Computed values

Task: estimate the r2SCAN result for Pb(In) (site 1 of 2) in monoclinic In2HgSe2Te2 (space group C2, no. 5) (1 in 10) (remark: doubtful: the moment doesn't fit the electron count, so bands are partly filled on this k-mesh).
Answer: total magnetization of the cell 0.500 μB and maximum site-projected spin moment 0.078 μB

Task: estimate the SCAN0 result for neutral Cu(i) in rhombohedral ordered In0.2Al0.8As0.8Sb0.2 (space group R3m, no. 160) (40-atom cell) (remark: doubtful).
Answer: total magnetization of the cell 0.250 μB and maximum site-projected spin moment 0.044 μB

Task: estimate the PBEsol result for Ga substituting for Li in ferroelectric LiTaO3 (space group R3c) (1 in 8) (remark: doubtful: the moment doesn't fit the electron count, so bands are partly filled on this k-mesh).
Answer: total magnetization of the cell 0.684 μB and maximum site-projected spin moment 0.051 μB

Q: What does PBEsol+D3(BJ) give for neutral V(Ca) in trigonal Ca2BaP2 (space group P-3m1, no. 164) (45-atom cell)?
A: The total magnetization of the cell is 1.992 μB and the maximum site-projected spin moment is 0.358 μB.

Task: estimate the r2SCAN result for Mg(Ag) in rhombohedral VAg3S3Se (space group R3m, no. 160) (1 in 12).
Answer: total magnetization of the cell 1 μB and maximum site-projected spin moment 0.673 μB

Q: What does r2SCAN+D3(BJ) give for a vanadium substitutional on Ti in orthorhombic TiNaCsO3 (space group Cmcm, no. 63) (1 in 8)?
A: The total magnetization of the cell is 1 μB and the maximum site-projected spin moment is 0.765 μB.

Task: estimate the r2SCAN result for a vanadium substitutional on Hf in hafnon (HfSiO4) (12.5% V).
Answer: total magnetization of the cell 1 μB and maximum site-projected spin moment 0.967 μB

Q: What does LDA give for a neutral Zr-on-Bi antisite (site 2 of 2) in CaBi2ZrO6 (space group R3) (30-atom cell)?
A: The total magnetization of the cell is 1 μB.

Task: estimate the PBEsol result for neutral vanadium on the Mg site in cubic VMg3O4 (space group Pm-3m, no. 221) (32-atom cell).
Answer: total magnetization of the cell 3 μB and maximum site-projected spin moment 2.423 μB

Q: What does r2SCAN give for neutral V(Y) in monoclinic MnCrY2O6 (space group P21/c, no. 14) (40-atom cell) (remark: not the ground state)?
A: The total magnetization of the cell is 25 μB and the maximum site-projected spin moment is 3.142 μB.

Task: estimate the PBEsol result for P(O) (site 3 of 4) in hexagonal InYO3 (space group P63cm, no. 185) (1 in 18).
Answer: total magnetization of the cell 1 μB and maximum site-projected spin moment 0.398 μB

Task: estimate the r2SCAN result for P(O) (site 3 of 4) in triclinic VTiO4 (space group P-1, no. 2) (1 in 24).
Answer: total magnetization of the cell 5 μB and maximum site-projected spin moment 0.788 μB

Q: What does TASK give for neutral V(Ag) (6-fold site) in triclinic Ag3CsBr6 (space group P1, no. 1) (30-atom cell) (remark: doubtful: the moment doesn't fit the electron count, so bands are partly filled on this k-mesh)?
A: The total magnetization of the cell is 0.827 μB and the maximum site-projected spin moment is 0.122 μB.

Task: estimate the PBEsol result for neutral Tl(i) in rhombohedral TlGdS2 (space group R-3m, no. 166) (28-atom cell).
Answer: total magnetization of the cell 48 μB and maximum site-projected spin moment 6.864 μB

Q: What does PBEsol give for neutral Rh(i) in trigonal RhKRb2Cl6 (space group P-3m1, no. 164) (30-atom cell)?
A: The total magnetization of the cell is 1 μB and the maximum site-projected spin moment is 0.302 μB.

Q: What does LDA give for Nb(Zr) in rhombohedral ZrTl2Br6 (space group R-3, no. 148) (1 in 4)?
A: The total magnetization of the cell is 0.996 μB and the maximum site-projected spin moment is 0.676 μB.